First-principles data

PdAl (space group R3̄m, #166) by PBEsol => density of electronic states g(E) within roughly 0.2 eV on either side of the Fermi level 0.274 states/eV per atom, mean magnitude of the group velocity on the Fermi surface 9.675 10⁵ m/s, GH 58.18 GPa, Hill Young's modulus EH 155.4 GPa, c11 223.1 GPa, c12 114.4 GPa
NiAl₂ (space group I4/mmm, #139) by r2SCAN => density of electronic states g(E) within roughly 0.2 eV on either side of the Fermi level 0.253 states/eV per atom, mean magnitude of the group velocity on the Fermi surface 7.972 10⁵ m/s
D022 tantalum trialuminide (space group I4/mmm, #139), at 16 GPa by PBE => density of electronic states g(E) within roughly 0.2 eV on either side of the Fermi level 0.134 states/eV per atom
HfZrNbN3 (space group Imm2), +1.6% biaxial strain in the (001) plane by r2SCAN => density of electronic states g(E) within roughly 0.2 eV on either side of the Fermi level 0.333 states/eV per atom
WMoN2 (space group Imm2), +2% uniaxial strain along [100] by r2SCAN => density of electronic states g(E) within roughly 0.2 eV on either side of the Fermi level 0.517 states/eV per atom, mean magnitude of the group velocity on the Fermi surface 5.881 10⁵ m/s, strain energy 6.756 meV/atom, axial stress under uniaxial loading (tensile positive) 10.50 GPa
PtPd₃Ge₄ (space group Pm, #6) by PBEsol => density of electronic states g(E) within roughly 0.2 eV on either side of the Fermi level 0.290 states/eV per atom
Ni₆BSi₂ (space group P6̄2m, #189), +0.5% biaxial strain in the (0001) plane by PBEsol => density of electronic states g(E) within roughly 0.2 eV on either side of the Fermi level 0.464 states/eV per atom
CaPd₂As₂ (space group I4/mmm, #139) by revTPSS => density of electronic states g(E) within roughly 0.2 eV on either side of the Fermi level 0.380 states/eV per atom
Hf₂NiCu (space group Amm2, #38) by LDA (VWN) => density of electronic states g(E) within roughly 0.2 eV on either side of the Fermi level 0.989 states/eV per atom, mean magnitude of the group velocity on the Fermi surface 2.195 10⁵ m/s
MgPd3 (space group Pm-3m), on the lattice of MgAg3 by SCAN => density of electronic states g(E) within roughly 0.2 eV on either side of the Fermi level 0.979 states/eV per atom
Ir₂GaSb (space group P6̄m2, #187), +4.5% shear strain between [11-20] and [1-100] by PBE => density of electronic states g(E) within roughly 0.2 eV on either side of the Fermi level 0.401 states/eV per atom, mean magnitude of the group velocity on the Fermi surface 7.251 10⁵ m/s, strain energy 4.283 meV/atom, shear stress component 1.601 GPa
AgAl₃ (space group P4/mmm, #123) by r2SCAN => density of electronic states g(E) within roughly 0.2 eV on either side of the Fermi level 0.331 states/eV per atom
K2TiWO6 (space group P4/mmm) by r2SCAN => density of electronic states g(E) within roughly 0.2 eV on either side of the Fermi level 0.078 states/eV per atom
Ba2HfTe4 (space group I4/mmm), +2.4% biaxial strain in the (001) plane, other dimensions held by PBEsol (remark: doubtful) => density of electronic states g(E) within roughly 0.2 eV on either side of the Fermi level 0.105 states/eV per atom
Fe₃IrPtNi (space group P4mm, #99) by LDA (remark: not the ground state) => density of electronic states g(E) within roughly 0.2 eV on either side of the Fermi level 1.226 states/eV per atom, degree of spin polarisation around EF -42.44 %, largest atomic spin magnetic moment 2.880 μB
IrPd2NiGe2 (space group P-4m2) by PBEsol => density of electronic states g(E) within roughly 0.2 eV on either side of the Fermi level 0.388 states/eV per atom